First-principles data

PBEsol run on (0 1 0) ZrGeO4 surface (space group Cmmm, #65), 10.0 Å film finished: E_vac − E_CBM = 6.24 eV
PBE run on (0 0 1) monoclinic AlNbO4 surface, 18.5 Å film finished: E_vac − E_CBM = 3.63 eV
PBE+D4 run on (11-20) Na2ClBr surface (space group R-3m, #166), 15.9 Å film finished: E_vac − E_CBM = 1.95 eV
PBEsol run on (1 0 0) TiSiO4 surface (space group Cmmm, #65), 9.4 Å film finished: E_vac − E_CBM = 6.78 eV
rVV10 run on W2MoS6 (space group Cm, #8), ultrathin sheet, 1 layer finished: E_vac − E_CBM = 4.25 eV
PBEsol run on (11-20) Ga3P2Sb surface (space group P3m1, #156), 6.0 Å film finished: E_vac − E_CBM = 4.91 eV
r2SCAN run on zinc-blende InP (space group F-43m), (110) surface, 22.8 Å film finished: E_vac − E_CBM = 4.13 eV; vs experiment: electron affinity 4.38 eV (single crystal, (110) face, photoelectric threshold minus gap)
HSE06@PBE run on (11-20) wurtzite AlN surface, 9.4 Å film finished: E_vac − E_CBM = 2.53 eV; vs experiment: AlN (P63mc): electron affinity 1.9 eV